At the HISS level, a substitutional vanadium impurity at the tin site in cassiterite (SnO2) (total spin moment of 1 μB in the 0 charge state and 2 μB in the -1 charge state) (remark: such barriers missed their lab check, and real ones can be far lower) shows a classical thermal barrier for electron capture from the 1D configuration-coordinate model, starting charge state 0 of 0.01 eV, an E_b (Marcus), electron capture, q = 0 of 0.01 eV, a classical hole trapping barrier from configuration-coordinate potential energy curves, defect charge -1 before capture of 0.97 eV and a Marcus barrier for hole capture in charge state -1 of 0.91 eV.
At the DD-r2SCAN level, the titanium–vacancy complex (Ti_{Hf}–V_{O}) in monoclinic HfO2 (3-fold Hf-coordinated O site, mean distance 2.08 Å, total magnetic moment 2 μB for q = 0 and 1 μB for q = -1, metastable configuration for q = -1) (remark: such barriers missed their lab check, and real ones can be far lower) shows a classical thermal barrier for electron capture from the 1D configuration-coordinate model, starting charge state 0 of 0.19 eV and an E_b (Marcus), electron capture, q = 0 of 0.10 eV.